Computed values

Q: What does OFR2 give for cubic InGaYLa in #216?
A: The mean density of states in a window of roughly ±0.2 eV centred on EF is 0.497 states/eV per atom and the mean Fermi velocity ⟨vF⟩ is 4.499 10⁵ m/s.

Task: estimate the r²SCAN-L result for trigonal RuV2 in #164.
Answer: mean density of states in a window of roughly ±0.2 eV centred on EF 0.569 states/eV per atom

Q: What does r2SCAN give for monoclinic Y4AsP2Se in #10 (+1.5% equibiaxial strain in (001), other strain components zero)?
A: The mean density of states in a window of roughly ±0.2 eV centred on EF is 0.216 states/eV per atom, the ΔE vs. the undeformed cell is 6.681 meV atom⁻¹ and the mean in-plane stress σ∥ (positive = tensile) is 2.918 GPa.

Q: What does HSE06 give for hexagonal NiPdV in #187?
A: The mean density of states in a window of roughly ±0.2 eV centred on EF is 0.561 states/eV per atom and the mean Fermi velocity ⟨vF⟩ is 5.354 10⁵ m/s.

Q: What does HSE06 give for K2HfNbO6 in Fm-3m?
A: The mean density of states in a window of roughly ±0.2 eV centred on EF is 0.444 states/eV per atom.

Q: What does r²SCAN+D3(BJ) give for tetragonal CdSrSi in #119?
A: The mean density of states in a window of roughly ±0.2 eV centred on EF is 0.468 states/eV per atom.

Task: estimate the HSE06 result for tetragonal Bi2SmO4Br in #123.
Answer: mean density of states in a window of roughly ±0.2 eV centred on EF 0.301 states/eV per atom, spin polarization near the Fermi level 100 % and maximum local spin moment 4.980 Bohr magnetons

Task: estimate the r2SCAN result for orthorhombic ZrSiC2 in #31.
Answer: mean density of states in a window of roughly ±0.2 eV centred on EF 0.166 states/eV per atom

Task: estimate the LDA result for tetragonal Mg3AuPt2 in #123 (3 GPa).
Answer: mean density of states in a window of roughly ±0.2 eV centred on EF 0.229 states/eV per atom

Task: estimate the TPSS result for tetragonal CuFeN in #129 (12 GPa).
Answer: mean density of states in a window of roughly ±0.2 eV centred on EF 1.003 states/eV per atom, spin polarization near the Fermi level -44.37 % and maximum local spin moment 1.981 Bohr magnetons

Task: estimate the LDA result for cubic InCu3 in #221 (cell parameters taken from Cu3Al).
Answer: mean density of states in a window of roughly ±0.2 eV centred on EF 0.246 states/eV per atom and mean Fermi velocity ⟨vF⟩ 12.62 10⁵ m/s

Q: What does LDA give for tetragonal InPd6Ta in #123?
A: The mean density of states in a window of roughly ±0.2 eV centred on EF is 0.129 states/eV per atom.

Q: What does HSE06 give for trigonal Sn2AlYMg in #156 (cell parameters taken from MgYAlGe2)?
A: The mean density of states in a window of roughly ±0.2 eV centred on EF is 0.147 states/eV per atom.

Q: What does SCAN give for tetragonal In2SbSe in #123?
A: The mean density of states in a window of roughly ±0.2 eV centred on EF is 0.321 states/eV per atom and the mean Fermi velocity ⟨vF⟩ is 10.04 10⁵ m/s.

Q: What does N12-SX give for CaPt4Ag in F-43m?
A: The mean density of states in a window of roughly ±0.2 eV centred on EF is 0.379 states/eV per atom.

Q: What does LDA give for tetragonal PtWZr6 in #139 (3 GPa)?
A: The mean density of states in a window of roughly ±0.2 eV centred on EF is 1.115 states/eV per atom.

Task: estimate the r2SCAN result for orthorhombic Au5Mn in #65.
Answer: mean density of states in a window of roughly ±0.2 eV centred on EF 0.319 states/eV per atom, spin polarization near the Fermi level -20.01 % and maximum local spin moment 4.434 Bohr magnetons

Q: What does AM05 give for monoclinic ZnNiNa2O4 in #10?
A: The mean density of states in a window of roughly ±0.2 eV centred on EF is 0.402 states/eV per atom.

Q: What does HISS give for BaLa2O2 in I4/mmm?
A: The mean density of states in a window of roughly ±0.2 eV centred on EF is 0.675 states/eV per atom, the polycrystalline shear modulus in the Voigt-Reuss-Hill approximation is 11.43 GPa, the aggregate Young's modulus Y (VRH) is 30.26 GPa, the second-order elastic constant C11 is 71.21 GPa, the second-order elastic constant C12 is 5.67 GPa and the second-order elastic constant C13 is 14.60 GPa.

Task: estimate the r2SCAN result for cubic Zn2Pt6N in #225 (cell parameters taken from Ni6Zn2N).
Answer: mean density of states in a window of roughly ±0.2 eV centred on EF 0.441 states/eV per atom

Q: What does HSE06 give for HfZr2NbN4 in I4/mmm?
A: The mean density of states in a window of roughly ±0.2 eV centred on EF is 0.336 states/eV per atom.

Task: estimate the r²SCAN+rVV10 result for TaNbSi2C4 in P3m1 (-4.5% biaxial strain in the (10-10) plane) (remark: doubtful).
Answer: mean density of states in a window of roughly ±0.2 eV centred on EF 0.298 states/eV per atom

Q: What does rVV10 give for MgLu3O in Pmmm (on the lattice of MgSc3O)?
A: The mean density of states in a window of roughly ±0.2 eV centred on EF is 0.678 states/eV per atom.

Task: estimate the HSE06 result for orthorhombic Ir2MoTi3 in #65 (biaxial ε∥ = +1%, (001) plane).
Answer: mean density of states in a window of roughly ±0.2 eV centred on EF 0.171 states/eV per atom, ΔE vs. the undeformed cell 4.652 meV atom⁻¹ and mean in-plane stress σ∥ (positive = tensile) 4.946 GPa